DFT results

| Formula | Space group | System | Method | Remark | Result |
|---|---|---|---|---|---|
| ScSe | P63mc | - | GGA-PBEsol | - | average DOS within approximately ±0.2 eV of the Fermi level 1.745 states/eV per atom; avg. Fermi velocity v_F 1.409 10⁵ m/s; direction-averaged ω_p 2.428 eV; Drude plasma frequency for light polarized in the basal plane 2.543 eV; ω_p ∥ c 2.179 eV; orientation-averaged ρλ product 13.24 10⁻¹⁶ Ω m² |
| A15 V3Ir | Pm-3n | +2.25% shear strain between [001] and [110] | GGA-PBEsol | - | lowest ω_opt(Γ) (< 0 if imaginary) 134.2 1/cm |
| intermetallic MoPt5 | #189 | - | r2SCAN+SOC | - | average volume per atom 15.2 Å3/atom |
| ScIr2Ga | Fm-3m | +2% biaxial strain in the (110) plane | GGA-PBEsol | - | lowest ω_opt(Γ) (< 0 if imaginary) 142.3 1/cm |
| Ga4SnSb2Te | #121 | - | r²SCAN | - | average volume per atom 29.4 Å3/atom |
| intermetallic Pt8Ni2ZnHg | #139 | - | optB88-vdW | - | calculated band-gap energy 0.00 eV |
| TiCuGaAl | Pmmm | - | HSE | - | calculated band-gap energy 0.00 eV |
| scandium indium aluminum nitride Sc2InAlN4 | #10 | +3.6% uniaxial strain along [100] | DD-RSH-CAM | - | calculated minimum vertical band gap 2.944 eV |
| SnVAsO6 | #149 | - | MACE-MPA-0 (machine-learned potential) | not the ground state; without LO-TO splitting | maximum zone-center phonon frequency (no LO-TO splitting) 566 1/cm |
| intermetallic Ru7Pd | #229 | - | r²SCAN | - | formation energy per atom 0.65 eV/atom |
| radium selenide RaSe2 | #15 | - | mTASK | doubtful | hole eff. mass (directional harmonic avg.) 1.623 m₀ |
| intermetallic ZrPdNiAl | #216 | - | r²SCAN | - | average DOS within approximately ±0.2 eV of the Fermi level 0.709 states/eV per atom; avg. Fermi velocity v_F 3.828 10⁵ m/s |